## MoCrO₅S in Pm
DFT-PBE results
remark: doubtful: it includes the strain energy of another functional's geometry
heat of formation: -1.5 eV atom⁻¹

## HfSSe in P2₁/m, nanosheet, N = 2 layers
PW91 results
VBM depth below vacuum: 6.0 eV

## Rb₄HCl₃(110) in P4/mmm, film thickness 12.9 Å
PBE+D3(BJ) results
theoretical lowest direct band-gap energy E_dir: 3.267 eV

## Rb₂CO₃ in P6₃/mcm
DFT-PBEsol results
theoretical lowest direct band-gap energy E_dir: 3.817 eV

## Ti2SiGe in Pmma, Sb substituting for Si, 25% Sb
TPSS results
density of states within about 0.4 eV of the Fermi energy: 0.719 states/eV per atom

## Fe₂Co₃(001) in I4/mmm, film thickness 14.2 Å
DFT-PBE results
surface formation energy: 2.3 J/m2

## In₄SbAsP₂ in P4̄2m
DFT (LDA) results
heat of formation: -0.2 eV atom⁻¹

## Mo₂S₃Te in Cm, nanosheet, 1-layer-thick film
DFT (LDA) results
VBM depth below vacuum: 5.6 eV

## Cd3ZnSe4 in P3m1, As substituting for Se (site 1 of 4), 6.25% As
DFT-PBEsol results
lattice parameter along the a axis: 4.187 angstrom
c lattice constant: 13.96 angstrom
⟨d_NN⟩ (dopant site, 4-fold coordination): 2.571 angstrom
volumetric strain based on volume per atom: -0.277 %

## Rh(001), film thickness 11.5 Å
DFT-PBE results
surface formation energy: 2.4 J/m2

## Sr₃InN₃ in P6₃/m
PET-OMat-S+D3(BJ) (machine-learned potential) results
V/N: 20 Å^3/atom

## BN in P6̄m2, neutral V_N (site 2 of 2), B-rich environment, 36 atoms per supercell
rev-vdW-DF2 results
formation enthalpy: 5.3 eV